Computed values

C₂H₅ adsorbate on Al-terminated γ-TiAl (110) by rev-vdW-DF2 → smallest bond length between C of the adsorbate and Al of the surface 2.01 Å, d(C–H) in the adsorbate 1.10 Å, intramolecular C–C bond length of the adsorbed species 1.53 Å